Computed values

ScMn2Ga4 (I4/mmm)
functional: DFT (r2SCAN)
density of electronic states g(E) within roughly 0.2 eV on either side of the Fermi level: 0.562 states/eV per atom
degree of spin polarisation around EF: -14.58 %
Hill-averaged shear modulus GH: 56.04 GPa
VRH Young's modulus: 134.3 GPa
single-crystal elastic constant C11: 170.7 GPa
single-crystal elastic constant C12: 54.13 GPa

delafossite CuO₂Y (R-3m, No. 166), +1% biaxial strain in the (0001) plane
functional: DFT (PBEsol)
volume per atom: 15.2 Å3/atom

AlGaN₄Sc₂ (P4mm, No. 99)
functional: DFT (PBEsol)
volume per atom: 10.2 Å3/atom

ZnAl2SnN4 (Pm), -1% biaxial strain in the (001) plane
functional: DFT (r2SCAN)
volume per atom: 11.8 Å3/atom

C₂N₂TaZr₃ (R-3m, No. 166), +1% biaxial strain in the (0001) plane
functional: mTASK
density of electronic states g(E) within roughly 0.2 eV on either side of the Fermi level: 0.268 states/eV per atom

BCSi₂Ti₆ (C2/m, No. 12)
functional: vdW-DF-cx
density of electronic states g(E) within roughly 0.2 eV on either side of the Fermi level: 0.666 states/eV per atom

Cd₂InNaSe₄ (I-42m, No. 121)
functional: hybrid DFT (HSE06)
heat of formation: -0.84 eV atom⁻¹

C₂HfMo₂ (R-3m, No. 166)
functional: MS-PBEl
density of electronic states g(E) within roughly 0.2 eV on either side of the Fermi level: 0.519 states/eV per atom